Calculated properties

- ZrTa2Nb3N6 (Cm), neutral Zr-on-Ta antisite (site 1 of 2), 36-atom cell, from the pure elements: PBEsol ΔEf -1.08 eV
- marcasite FeS₂, neutral Fe-site vacancy (V_Fe), 48-site supercell, μ_Fe at the Fe-rich limit: r2SCAN+rVV10 (remark: doubtful: it includes the strain energy of another functional's geometry) ΔEf 3.06 eV
- orthorhombic ordered Cd₀.₅Zn₀.₅S₀.₅Se₀.₅ (Pmm2), neutral Zn-on-Cd antisite defect (Zn_Cd), +0.75% equibiaxial strain parallel to (100) ({100} of the underlying tetragonal lattice), 32-atom simulation cell, pure elements as reservoirs: PBEsol ΔEf -0.20 eV
- Sr2HfZrO6 (Pmna), neutral Zr-on-Hf antisite, 40-atom cell, from the pure elements: LDA (remark: doubtful: it includes the strain energy of another functional's geometry) ΔEf 0.46 eV